{"compound": "NaLaSe2", "space_group": "P-3m1", "method": "PBEsol", "remark": "doubtful", "effective mass of electrons [m_e]": 0.96}
{"compound": "Al2BN2P", "space_group": "Imm2", "method": "SCAN", "effective mass of electrons [m_e]": 0.33}
{"compound": "Pb3ZnSTe3", "space_group": "R3m", "method": "HSE06", "effective mass of electrons [m_e]": 0.19}
{"compound": "AlGa2SbO7", "space_group": "Cm", "method": "TASK", "effective mass of electrons [m_e]": 0.50}
{"compound": "CsSrSb", "space_group": "P4/nmm", "method": "optB88-vdW", "effective mass of electrons [m_e]": 0.20}
{"compound": "Bi3InS6", "space_group": "R3m", "method": "r2SCAN+D4", "effective mass of electrons [m_e]": 0.24}
{"compound": "GaAl4AsSb4", "space_group": "R3m", "method": "HSE06", "effective mass of electrons [m_e]": 0.08}
{"compound": "BeCdGeO4", "space_group": "I-4", "method": "MS0", "effective mass of electrons [m_e]": 0.33}
{"compound": "Sc2InYN4", "space_group": "P4mm", "method": "r²SCAN", "effective mass of electrons [m_e]": 0.31}
{"compound": "KTlS3", "space_group": "Cmc2_1", "method": "LDA", "effective mass of electrons [m_e]": 0.36}
{"compound": "LaIn3Cu4O8", "space_group": "R-3m", "method": "PBEsol", "effective mass of electrons [m_e]": 0.69}
{"compound": "AlGa3P2Sb2", "space_group": "C2", "method": "AK13", "effective mass of electrons [m_e]": 0.21}
{"compound": "Sc2ZnO4", "space_group": "R3m", "method": "SOGGA11", "effective mass of electrons [m_e]": 0.50}
{"compound": "IrTeBr", "space_group": "P3m1", "method": "HSE06+D3(BJ)", "effective mass of electrons [m_e]": 0.68}
{"compound": "BaSrSbF", "space_group": "P4/nmm", "method": "LDA", "effective mass of electrons [m_e]": 1.22}
{"compound": "SrPb5Se6", "space_group": "C2/m", "method": "optPBE-vdW", "effective mass of electrons [m_e]": 0.20}
{"compound": "Cs3KAg2P2", "space_group": "Pm", "method": "PBEsol", "remark": "doubtful", "effective mass of electrons [m_e]": 0.43}
{"compound": "Mg2Cd3HgTe6", "space_group": "P3m1", "method": "r²SCAN", "effective mass of electrons [m_e]": 0.10}
{"compound": "KAlSi", "space_group": "P-6m2", "method": "GAM", "effective mass of electrons [m_e]": 0.34}
{"compound": "Al2In2P2AsSb", "space_group": "P1", "method": "r²SCAN", "effective mass of electrons [m_e]": 0.14}
{"compound": "KRhSe2", "space_group": "P-3m1", "method": "PBEsol", "effective mass of electrons [m_e]": 0.33}
{"compound": "RbMg4Sb3", "space_group": "P4/mmm", "method": "TASK", "effective mass of electrons [m_e]": 0.40}
{"compound": "RbScF2BrCl", "space_group": "I4/mmm", "method": "r²SCAN", "remark": "doubtful", "effective mass of electrons [m_e]": 1.74}
{"compound": "aluminum vanadate", "space_group": "P2/c", "method": "HSE06", "effective mass of electrons [m_e]": 1.83}